First-principles data

Crystal	Space group	Case	Theory	Remark	Result
monoclinic Al₂AsN	Cm, No. 8	-	TPSS	doubtful	directionally averaged hole effective mass (harmonic mean) 0.621 m0
Ca4RhPd3	P4/mmm	neutral Rh-on-Ca antisite, 32-atom cell	r2SCAN	-	average outward relaxation of the first-neighbor shell around the defect -0.215 Å; maximum host-atom displacement 0.291 Å
(101̄1) rhombohedral Pd₂AuBi₄ surface	R3̄m, No. 166	thickness t = 11.8 Å	LDA	doubtful	N(E) within ~0.2 eV of EF 0.335 states/eV per atom
Ba2SrAu	P4/mmm	neutral Au vacancy, 32-atom cell, from the pure elements	HSE06	doubtful: it includes the strain energy of another functional's geometry	E_f 1.55 eV
monoclinic ordered RbLiZnTe₀.₅S₁.₅	C2, No. 5	-	PBEsol	doubtful: it relaxed to a cell whose proportions differ from the given one's by over 8%	volume 23.1 Å^3/atom
ScRu2P2	I4/mmm	(100) surface, 4.0 Å film	r2SCAN+SOC	-	surface formation energy 2.02 J/m2
α-chromium metal	-	substitutional Sb, substituted fraction x = 1/32	HSE06	-	N(E) within ~0.4 eV of EF 0.395 states/eV per atom
YNi2Zn4	I4/mmm	-	HSE06	-	N(E) within ~0.2 eV of EF 0.368 states/eV per atom
Au (gold)	-	substitutional As, substituted fraction x = 1/27	r2SCAN	-	N(E) within ~0.4 eV of EF 0.258 states/eV per atom
cubic Sr₂TiGaO₆	Fm3̄m, No. 225	neutral interstitial O, 30-atom simulation cell	HSE12s	doubtful: the average over energy may be far from the value at the Fermi level itself, and can even change the other way	N(E) within ~0.4 eV of EF 0.271 states/eV per atom
tetragonal ZrNbSi₂As₂	P4mm, No. 99	neutral Nb monovacancy, relative to the pure elements, supercell of 24 atoms	SevenNet-l3i5 (machine-learned potential)	-	E_f 3.22 eV
monoclinic Na₄NiPtSe₄	Cm, No. 8	-	r2SCAN	-	volume 22.0 Å^3/atom
PbSnSe2	R-3m	(11-20) surface, 4.3 Å film	r2SCAN+SOC	doubtful: it includes the strain energy of another functional's geometry	surface formation energy 0.16 J/m2
monoclinic NbCrTe₅	P2₁/m, No. 11	-	r2SCAN	-	net spin moment 0.42 Bohr magnetons per atom
ReSi5N8	P1	middle pair	LDA	doubtful	calculated maximum bandgap in the neighbourhood of the Fermi energy 0.767 eV
(101̄0) hexagonal NbPdSi surface	P6̄2m, No. 189	thickness t = 9.2 Å	r2SCAN+rVV10	-	calculated band gap 0.00 eV